Computed values

Al<sub>3</sub>PtLa (I4mm, No. 107) by r²SCAN → phonon-limited basal-plane resistivity at 300 K 23.90 micro-ohm cm, ρ<sub>ph</sub>(300 K) along c 30.84 micro-ohm cm, electron-phonon coupling strength λ 0.466, electron mean free path λ (300 K) 6.617 nm
SnAl<sub>2</sub>ZnN<sub>4</sub> (I-4, No. 82), keeping the ZnGa<sub>2</sub>SnN<sub>4</sub> lattice by HSE06 → calculated minimum vertical band gap 2.758 eV
AlIn<sub>2</sub>N<sub>3</sub> (P-3m1, No. 164) by HSE06 → calculated minimum vertical band gap 2.292 eV
Ca<sub>4</sub>CsAs<sub>3</sub> (P4/mmm, No. 123) by PBEsol (remark: doubtful) → ε<sub>∞</sub> (isotropic average) 6.567, mean long-wavelength refractive index 2.563
LaCaBa<sub>10</sub> (I4/mmm, No. 139), biaxially strained by +2% in the (100) plane, cell otherwise fixed by MACE-MPA-0 (machine-learned potential) → strain energy 4.296 meV/atom, mean biaxial stress (tension positive) 0.577 GPa
TaNbCr4C4N2 (Imm2) by HSE06 → ΔE<sub>f</sub> 0.05 eV/atom
Li2LaAlO4 (I-42m), +2.4% biaxial strain in the (110) plane, other dimensions held by r²SCAN → strain energy 10.04 meV/atom, mean biaxial stress (tension positive) 5.603 GPa
Sc2S2Se (Immm) by PBEsol → V/N 21.9 A^3/atom
GeTe (Pmn21) by rVV10 → mass density 5.681 g/cm^3, avg. NN distance r<sub>NN</sub> 2.828 Å, lattice constant a 4.299 Å, lattice parameter b 4.369 Å, lattice parameter c 6.232 Å, average distance from the Te site to its 3 nearest neighbors 2.900 Å [measured: GeTe (R3m): density 6.2 g/cm³ (approximate)]
GaCaSr (P4/nmm, No. 129) by HSE06 → V/N 34.7 A^3/atom
Pt<sub>2</sub>CdZnMg<sub>2</sub>O<sub>8</sub> (Imm2, No. 44), +0.5% [010] uniaxial strain by r²SCAN → first-shell Mg bond distance (max.) 2.137 Å, mean strain normal to the load axis -0.180 %
AlP (P4<sub>2</sub>/mnm, No. 136) by r²SCAN → static k value 9.4 [measured: AlP (zincblende, F-43m): static permittivity 9.8 (298 K)]